Q: What does r2SCAN+rVV10 give for Se$_{66}$Si$_{34}$ glass (remark: a learned potential made the glass; its conductivities tend to be high)?
A: The glass-limit thermal conductivity at room temperature from Cahill's formula is 0.26 W m-1 K-1, the high-temperature limit of the Cahill-Pohl minimum thermal conductivity is 0.26 W m-1 K-1, the longitudinal sound velocity is 2.23 km/s and the shear sound velocity is 1.25 km/s.

Q: What does r2SCAN+rVV10 give for amorphous Sb32Se63S5 (remark: a learned potential made the glass; its conductivities tend to be high)?
A: The glass-limit thermal conductivity at room temperature from Cahill's formula is 0.28 W m-1 K-1, the high-temperature limit of the Cahill-Pohl minimum thermal conductivity is 0.28 W m-1 K-1, the longitudinal sound velocity is 2.33 km/s and the shear sound velocity is 1.26 km/s.

Task: estimate the r2SCAN+rVV10 result for amorphous Si70Mg30 oxynitride with 60% N (remark: a learned potential made the glass).
Answer: glass-limit thermal conductivity at room temperature from Cahill's formula 1.4 W m-1 K-1, high-temperature limit of the Cahill-Pohl minimum thermal conductivity 2.0 W m-1 K-1, longitudinal sound velocity 8.44 km/s and shear sound velocity 4.81 km/s

Task: estimate the r2SCAN+rVV10 result for N$_{0.55}$Si$_{0.45}$ glass (ρ = 2.8 g/cm³) (remark: a learned potential made the glass).
Answer: glass-limit thermal conductivity at room temperature from Cahill's formula 1.5 W m-1 K-1, high-temperature limit of the Cahill-Pohl minimum thermal conductivity 2.3 W m-1 K-1, longitudinal sound velocity 9.81 km/s and shear sound velocity 5.95 km/s

Task: estimate the r2SCAN+rVV10 result for amorphous Ta59Sc23Ti13La5 oxide (remark: a learned potential made the glass).
Answer: glass-limit thermal conductivity at room temperature from Cahill's formula 0.87 W m-1 K-1, high-temperature limit of the Cahill-Pohl minimum thermal conductivity 0.96 W m-1 K-1, longitudinal sound velocity 4.61 km/s and shear sound velocity 2.47 km/s

Q: What does r2SCAN+rVV10 give for Ge$_{6}$Sb$_{6}$Te$_{88}$ glass (remark: a learned potential made the glass; its conductivities tend to be high)?
A: The glass-limit thermal conductivity at room temperature from Cahill's formula is 0.23 W m-1 K-1, the high-temperature limit of the Cahill-Pohl minimum thermal conductivity is 0.23 W m-1 K-1, the longitudinal sound velocity is 2.20 km/s and the shear sound velocity is 1.15 km/s.

Q: What does r2SCAN+rVV10 give for amorphous C82H18 at 2.378 g/cm³ (remark: a learned potential made the glass)?
A: The glass-limit thermal conductivity at room temperature from Cahill's formula is 1.9 W m-1 K-1, the high-temperature limit of the Cahill-Pohl minimum thermal conductivity is 4.1 W m-1 K-1, the longitudinal sound velocity is 12.5 km/s and the shear sound velocity is 7.28 km/s.

Q: What does r2SCAN+rVV10 give for Ge$_{31}$Se$_{17}$Si$_{22}$Te$_{30}$ glass (remark: a learned potential made the glass; its conductivities tend to be high)?
A: The glass-limit thermal conductivity at room temperature from Cahill's formula is 0.35 W m-1 K-1, the high-temperature limit of the Cahill-Pohl minimum thermal conductivity is 0.35 W m-1 K-1, the longitudinal sound velocity is 2.86 km/s and the shear sound velocity is 1.61 km/s.

Q: What does r2SCAN+rVV10 give for N$_{30}$O$_{5}$Si$_{65}$ glass (ρ = 2.504 g/cm³) (remark: a learned potential made the glass)?
A: The glass-limit thermal conductivity at room temperature from Cahill's formula is 1.3 W m-1 K-1, the high-temperature limit of the Cahill-Pohl minimum thermal conductivity is 1.6 W m-1 K-1, the longitudinal sound velocity is 8.30 km/s and the shear sound velocity is 4.89 km/s.

Q: What does r2SCAN+rVV10 give for Al$_{0.46}$Hf$_{0.32}$Si$_{0.22}$O$_{1.77}$ glass (remark: a learned potential made the glass)?
A: The glass-limit thermal conductivity at room temperature from Cahill's formula is 1.1 W m-1 K-1, the high-temperature limit of the Cahill-Pohl minimum thermal conductivity is 1.2 W m-1 K-1, the longitudinal sound velocity is 5.42 km/s and the shear sound velocity is 2.97 km/s.

Q: What does r2SCAN+rVV10 give for Hf$_{0.53}$Ti$_{0.19}$Ta$_{0.18}$Zr$_{0.1}$O$_{2.09}$ glass (remark: a learned potential made the glass)?
A: The glass-limit thermal conductivity at room temperature from Cahill's formula is 0.91 W m-1 K-1, the high-temperature limit of the Cahill-Pohl minimum thermal conductivity is 1.0 W m-1 K-1, the longitudinal sound velocity is 4.81 km/s and the shear sound velocity is 2.46 km/s.

Task: estimate the r2SCAN+rVV10 result for amorphous Si79Ca21 oxynitride with 36% N (remark: a learned potential made the glass).
Answer: glass-limit thermal conductivity at room temperature from Cahill's formula 1.2 W m-1 K-1, high-temperature limit of the Cahill-Pohl minimum thermal conductivity 1.5 W m-1 K-1, longitudinal sound velocity 7.06 km/s and shear sound velocity 3.97 km/s